Calculated properties

Formula & Case & Method & Remark & Result \\
\hline
a free-standing (100) film of 6 cation layers cut from monoclinic (P21/c) ZrO2 & 1×2 cell, bare & HSE06 on r2SCAN+rVV10 geometries & not checked against measurements & surface energy per unit area (mean of both faces) 1.6 J m-2; E − E(bulk monoclinic P21/c) 467.3 meV per cation; abs(E_vac(top face) − E_vac(bottom face)) 0.00 eV \\
free-standing Hf0.5Zr0.5O2 slab (parent phase: polar orthorhombic Pca21, orientation: (100), cation layers: 6) & polarized along c, alternating planes of hafnium and zirconium, 1 oxygen per 26 Å² of each face exchanged for 2 fluorine apiece & r2SCAN+rVV10 & not checked against measurements & surface energy per unit area (mean of both faces, relative to the crystal and free HF and H2O at 0 K) 0.1 J m-2; relative energy (references: monoclinic P21/c bulk, free HF and free H2O, 0 K) 73.8 meV per cation; relative energy of the parent bulk polymorph, referenced to bulk monoclinic P21/c 38.7 meV per cation; reaction energy relative to the bare film per O replaced by 2 F, consuming HF and releasing H2O (negative if favorable) -2.772 eV; vacuum level offset ΔE_vac (positive polar face minus negative polar face) -0.20 eV; ionisation energy change ΔIE from the bare film (bulk band-edge reference, two-face average) 0.34 eV \\
a free-standing (110) film of 8 cation layers cut from polar orthorhombic (Pca21) HfO2 & polar axis c, with 3 × (O replaced by 2 F) on each face per 36 Å² cell & one-shot HSE06 on r2SCAN+rVV10 orbitals and geometries & not checked against measurements; it may have no barrier to the lower form; only metastable & surface energy per unit area (mean of both faces, relative to the crystal and free HF and H2O at 0 K) -0.9 J m-2; relative energy (references: monoclinic P21/c bulk, free HF and free H2O, 0 K) -179.9 meV per cation; reaction energy relative to the bare film per O replaced by 2 F, consuming HF and releasing H2O (negative if favorable) -1.941 eV; ionisation energy change ΔIE from the bare film (bulk band-edge reference, two-face average) 3.72 eV \\